compound, case, method, remark, "transition-state destabilisation relative to the clean surface, both energies referenced to the gas (positive = less stable) [eV]"
HCOOH* → CHOH* + O* on Ru(0001) at a MeCp precoverage of 1.9 nm⁻², simulation cell of 1.59 nm² in the surface plane, rev-vdW-DF2, this method missed its lab check on clean surfaces' barriers; the clean surface's cell may differ in width, 0.16
reaction Rh(acac)(cod)* → Rh(cod)* + acac* on Rh(111) precovered with 5.7 CO per nm², "1.57 nm² cell, acac: acetylacetonate, cod: 1,5-cyclooctadiene", optB88-vdW//rev-vdW-DF2, the same calculation in rev-vdW-DF2 missed its lab check on clean surfaces' barriers; DFT didn't follow the whole path; the clean surface's value is doubtful, -0.35
"(CH₃)₂NNH₂* → CH₃N(CH₂)NH₂* + H* on Ir(111) with 2.5 nm⁻² of preadsorbed N,N'-dimethylacetamidinate", "1.61 nm² cell, Me-amd: N,N'-dimethylacetamidinate", RPBE//rev-vdW-DF2, the clean surface's cell may differ in width, 1.43
reaction Mo(N(CH3)2)4* + O* → Mo(CH3NCH2)(N(CH3)2)3* + OH* on Mo(321) precovered with 10.8 O per nm², simulation cell of 1.67 nm² in the surface plane, r2SCAN+rVV10//rev-vdW-DF2, "the same calculation in rev-vdW-DF2 missed its lab check on clean surfaces' barriers; the layer rearranges into a higher form than its reference, and a lower one may exist; the clean surface's cell may differ in width", 2.16